{"formula": "HgTe (mercury(II) telluride)", "sg": "F-43m", "case": "(110) surface, 7.1 Å thick film", "experimental value": "HgTe (F-43m): ionisation energy = 5.5 eV (photoelectric threshold)", "xc": "SCAN", "VBM depth below vacuum [eV]": 5.07}